{"formula": "Bi2O(SO4)", "sg": "C2/m", "xc": "r²SCAN+rVV10", "formation energy [eV/atom]": -1.18}
{"formula": "MoS4", "sg": "No. 1", "xc": "r²SCAN+rVV10", "density [g/cm³]": 3.19, "energy above competing phases [meV/atom]": 26, "cohesive energy [eV/atom]": 4.23}
{"formula": "Sr4CuO5", "sg": "R-3m", "xc": "r2SCAN", "remark": "the magnetic order is undecided", "largest atomic moment [μB]": 0.50, "magnetisation [T]": 0.00, "lead of parallel spins over the best other order [meV per magnetic atom]": 0.0}
{"formula": "Al4C3Mo", "sg": "No. 166", "xc": "PET-MAD, harmonic, on a structure that the potential relaxed and DFT didn't", "lowest optical phonon at Γ (negative if imaginary) by a learned potential [cm⁻¹]": 59, "highest phonon at Γ without the LO shift by a learned potential [cm⁻¹]": 860, "lowest phonon among the waves that double the cell (negative if imaginary) by a learned potential [cm⁻¹]": 33, "most imaginary phonon (negative, or 0 if there is none) by a learned potential [cm⁻¹]": 0, "top of the phonon spectrum by a learned potential [cm⁻¹]": 860, "mean phonon frequency by a learned potential [cm⁻¹]": 419}
{"formula": "F2Na2OZn", "sg": "No. 36", "xc": "r2SCAN", "volume [Å³/atom]": 14.7}
{"formula": "Ir2O6W(102) surface", "sg": "No. 13", "xc": "r2SCAN", "work function [eV]": 6.09}
{"formula": "Ba2S8Zr3", "sg": "No. 12", "xc": "HSE06", "theoretical band gap [eV]": 2.38}
{"formula": "La2Mg3N4", "sg": "No. 11", "xc": "r2SCAN", "volume [Å³/atom]": 14.9}